BiScS3 in R3c, ε = +1.6% along [1-100], all other strain components zero by GGA-PBEsol → wavenumber of the lowest-lying optical phonon at the Brillouin zone centre (negative if imaginary) 52.86 cm⁻¹
Al3GaSb3As in Pm by r2SCAN meta-GGA → bulk modulus B0 59 GPa
In2MgGeN4 in I-42m by HSE12 → Debye temperature (elastic) 497.8 K
wurtzite MgSe in P63mc, +3.6% biaxial strain in the (11-20) plane by mBJ → calculated min. direct gap 3.664 eV; vs experiment: unstrained MgSe (zinc blende, F-43m): band gap = 4.05 eV (300 K)
PdIn in P63/mmc by HSE03 → calculated bandgap energy 0.00 eV; vs experiment: PdIn (B2, Pm-3m): band gap = 0 eV (a metal, no gap)
Ni2AgZn in P4/mmm by HSE06 hybrid DFT → wavenumber of the lowest-lying optical phonon at the Brillouin zone centre (negative if imaginary) 131.5 cm⁻¹
Cu2SrP4 in I4/mmm by mBEEF → density of states within about 0.2 eV of the Fermi energy 0.262 states/eV per atom
HfZnN2 in I41/amd by GGA-PBEsol → direction-averaged hole mass mh (harmonic mean) 0.560 m_e
GaS in R-3m, ε = -3% along [11-20], all other strain components zero by DFT-LDA → elastic strain energy 7.338 meV per atom, uniaxial stress σ (positive in tension) -3.947 GPa
Mg4SeTe3 in R3m, ε_biax = -0.8% in the (0001) plane by r2SCAN meta-GGA (remark: without LO-TO splitting) → highest optical phonon frequency at Γ 311 cm⁻¹
Ba2AsI in R-3m by GGA-PBEsol → ω_max(Γ) of the simulation cell 135.7 cm⁻¹
InAl4PAs4 in R3m by AM05 → formation energy from the elements -0.36 eV atom⁻¹